Calculated properties

Calculations on Pt(MeCp)(CH2)(CH3)2 adsorbed on Si-terminated PtSi(011) (axes b < a < c) with rev-vdW-DF2 yield a shortest bond from adsorbate Pt to surface Pt of 2.94 Å, a shortest bond from adsorbate C to surface Si of 1.81 Å, a longest Pt-C bond length within the adsorbate of 2.22 Å and a longest C-C bond length within the adsorbate of 1.55 Å.